{"compound": "La₂VRh₃As₄", "space_group": "P-4m2", "method": "r2SCAN meta-GGA", "states at the Fermi level per eV per atom of its element (La 5d)": 0.35, "states at the Fermi level per eV per atom of its element (La 4f)": 0.072, "states at the Fermi level per eV per atom of its element (V 3d)": 0.76, "states at the Fermi level per eV per atom of its element (Rh 4d)": 0.37, "states at the Fermi level per eV per atom of its element (As 4s)": 0.031, "states at the Fermi level per eV per atom of its element (As 4p)": 0.20}
{"compound": "K₃Sc₃CrTe₈", "space_group": "R-3m", "method": "r2SCAN+rVV10", "states at the Fermi level per eV per atom of its element (Sc 3d)": 0.070, "states at the Fermi level per eV per atom of its element (Cr 3d)": 0.086, "states at the Fermi level per eV per atom of its element (Te 5s)": 0.001, "states at the Fermi level per eV per atom of its element (Te 5p)": 0.25}
{"compound": "Mn₂NiCuN", "space_group": "P4/mmm", "method": "r2SCAN meta-GGA", "states at the Fermi level per eV per atom of its element (Mn 3d)": 0.38, "states at the Fermi level per eV per atom of its element (Ni 3d)": 0.40, "states at the Fermi level per eV per atom of its element (Cu 3d)": 0.079, "states at the Fermi level per eV per atom of its element (N 2p)": 0.092}
{"compound": "SrMg2InGa", "space_group": "I4mm", "method": "r2SCAN meta-GGA", "states at the Fermi level per eV per atom of its element (Sr 4d)": 0.45, "states at the Fermi level per eV per atom of its element (In 5s)": 0.035, "states at the Fermi level per eV per atom of its element (In 5p)": 0.77, "states at the Fermi level per eV per atom of its element (Ga 4s)": 0.038, "states at the Fermi level per eV per atom of its element (Ga 4p)": 0.78}
{"compound": "Li₃Cu₄SnO₈", "space_group": "C2/m", "method": "r2SCAN meta-GGA", "states at the Fermi level per eV per atom of its element (Cu 3d)": 0.18, "states at the Fermi level per eV per atom of its element (Sn 5s)": 0.00, "states at the Fermi level per eV per atom of its element (Sn 5p)": 0.004, "states at the Fermi level per eV per atom of its element (O 2p)": 0.13}
{"compound": "La₃CoGe₃", "space_group": "C2/m", "method": "r2SCAN meta-GGA", "states at the Fermi level per eV per atom of its element (La 5d)": 0.61, "states at the Fermi level per eV per atom of its element (La 4f)": 0.061, "states at the Fermi level per eV per atom of its element (Co 3d)": 0.86, "states at the Fermi level per eV per atom of its element (Ge 4s)": 0.014, "states at the Fermi level per eV per atom of its element (Ge 4p)": 0.20}
{"compound": "CaSn₇", "space_group": "Fm-3m", "method": "r2SCAN meta-GGA", "states at the Fermi level per eV per atom of its element (Ca 3d)": 0.26, "states at the Fermi level per eV per atom of its element (Sn 5s)": 0.052, "states at the Fermi level per eV per atom of its element (Sn 5p)": 0.31}
{"compound": "SrRh6SiAs3", "space_group": "P-6m2", "method": "r2SCAN meta-GGA", "states at the Fermi level per eV per atom of its element (Sr 4d)": 0.18, "states at the Fermi level per eV per atom of its element (Rh 4d)": 0.54, "states at the Fermi level per eV per atom of its element (Si 3p)": 0.13, "states at the Fermi level per eV per atom of its element (As 4s)": 0.034, "states at the Fermi level per eV per atom of its element (As 4p)": 0.26}
{"compound": "Pd₃Te₂", "space_group": "Ibam", "method": "r2SCAN meta-GGA", "states at the Fermi level per eV per atom of its element (Pd 4d)": 0.46, "states at the Fermi level per eV per atom of its element (Te 5s)": 0.055, "states at the Fermi level per eV per atom of its element (Te 5p)": 0.64}
{"compound": "W₂FeB₂", "space_group": "Immm", "method": "r2SCAN meta-GGA", "states at the Fermi level per eV per atom of its element (W 5d)": 0.48, "states at the Fermi level per eV per atom of its element (Fe 3d)": 0.87, "states at the Fermi level per eV per atom of its element (B 2p)": 0.074}
{"compound": "Y₄RhAl", "space_group": "F-43m", "method": "r2SCAN meta-GGA", "states at the Fermi level per eV per atom of its element (Y 4d)": 0.66, "states at the Fermi level per eV per atom of its element (Rh 4d)": 0.18, "states at the Fermi level per eV per atom of its element (Al 3p)": 0.30}
{"compound": "La₄Bi₂TeSe", "space_group": "P2/m", "method": "r2SCAN+rVV10", "states at the Fermi level per eV per atom of its element (La 5d)": 0.64, "states at the Fermi level per eV per atom of its element (La 4f)": 0.13, "states at the Fermi level per eV per atom of its element (Bi 6s)": 0.002, "states at the Fermi level per eV per atom of its element (Bi 6p)": 0.10, "states at the Fermi level per eV per atom of its element (Te 5s)": 0.005, "states at the Fermi level per eV per atom of its element (Te 5p)": 0.056}
{"compound": "YRh₃As", "space_group": "I4mm", "method": "r2SCAN meta-GGA", "states at the Fermi level per eV per atom of its element (Y 4d)": 0.24, "states at the Fermi level per eV per atom of its element (Rh 4d)": 0.50, "states at the Fermi level per eV per atom of its element (As 4s)": 0.032, "states at the Fermi level per eV per atom of its element (As 4p)": 0.22}
{"compound": "YNiP₂", "space_group": "P4/nmm", "method": "r2SCAN meta-GGA", "states at the Fermi level per eV per atom of its element (Y 4d)": 0.55, "states at the Fermi level per eV per atom of its element (Ni 3d)": 1.21, "states at the Fermi level per eV per atom of its element (P 3p)": 0.46}
{"compound": "Mg₂Ir₂Al", "space_group": "Immm", "method": "r2SCAN meta-GGA", "states at the Fermi level per eV per atom of its element (Ir 5d)": 0.48, "states at the Fermi level per eV per atom of its element (Al 3p)": 0.21}
{"compound": "CuMnS2", "space_group": "P-4m2", "method": "r2SCAN meta-GGA", "states at the Fermi level per eV per atom of its element (Cu 3d)": 0.45, "states at the Fermi level per eV per atom of its element (Mn 3d)": 0.27, "states at the Fermi level per eV per atom of its element (S 3p)": 0.45}